Calculated properties

- NaTcO3 [P21/m], (100) surface: DFT-r2SCAN non-dissociative H₂ adsorption energy with the r2SCAN functional -0.11 eV
- hafnium oxysulfide [P2₁3, no. 198]: DFT-r2SCAN net magnetic moment μ 0.00 Bohr magnetons per atom
- MgCdTeSe (112̄0) [R3m, no. 160]: r²SCAN+rVV10 IP 5.66 eV
- VW₂Ga₂B₄ [Immm, no. 71]: DFT-r2SCAN shear modulus 159 GPa, modulus of elasticity 394 GPa
- Ca₂HfZrO₆ (001) [P2₁/c, no. 14], against: GaAs: DFT-r2SCAN (remark: from the mean of two faces 1.4 eV apart; about 1.2 eV more on a face of like energy) ionization potential (semilocal DFT) 5.66 eV, depth of the conduction band minimum below the vacuum level in semilocal DFT 0.86 eV
- (CO₂)(PF₅)₂ [R3̄m, no. 166]: r²SCAN+rVV10 cell volume per atom 13.3 Å³/atom
- Ba3O2(O2) [P63mc]: DFT-r2SCAN bulk modulus B0 50 GPa
- Ir₃Pt₅P₃ [I4₁md, no. 109]: DFT-r2SCAN D_calc 16.71 g cm⁻³, formation energy ΔEcp relative to the most competing phases 33 meV atom⁻¹, cohesive energy per atom 5.83 eV atom⁻¹, electronic density of states at the Fermi level N(EF) 0.41 per eV per atom
- FeGaCrO₄ [P4₁22, no. 91]: DFT-r2SCAN cell volume per atom 10.5 Å³/atom
- GaV₃O₉ [P6₃/m, no. 176]: DFT-r2SCAN cell volume per atom 18.1 Å³/atom
- HfTiIr₆ (111) [Fm3̄m, no. 225], sites: 2: RPA, on RPBE's structures ΔE_ads of CO at the RPA level -1.89 eV
- Fe₅Co₉NiSi₅ (010) [Pmn2₁, no. 31]: DFT-r2SCAN (remark: on (010), O next to Fe, H to Co, Fe and Ni) activation barrier Ea for dissociative adsorption of H₂O(g) calculated with the r2SCAN functional 0.18 eV, Ea(H₂O* dissociation, r2SCAN) 0.77 eV, r2SCAN transition-state energy for H₂O dissociation 0.18 eV